Simulation summary

Within DFT-r2SCAN, InSe: monolayer InSe with 1 F and 2 O added, structure 2264e0 is found to have a total energy change from the initial state of -5.50 eV.

Within DFT-r2SCAN, K$_3$VO$_4$·2H$_2$O (space group I$\bar{4}$2d) is found to have a stabilization energy due to electron self-trapping of 1.25 eV, an electron polaron level below the CBM of 2.74 eV and an energy level below the CBM of an electron self-trapped on V of 2.74 eV.

K2Mg(SeO3)2 (space group R-3m) was studied in DFT-r2SCAN, where its calculated density equals 3.62 g cm⁻³ and its cohesive energy (E$_{coh}$) equals 4.04 eV per atom.

L12 Ni$_3$Ge (space group Pm$\bar{3}$m) was studied in DFT-PBE, where its calculated density equals 9.02 g cm⁻³, its decomposition energy (negative if stable) equals -44 meV/atom, its cohesive energy (E$_{coh}$) equals 4.78 eV per atom and its DOS(E$_F$) equals 0.53 per eV per atom.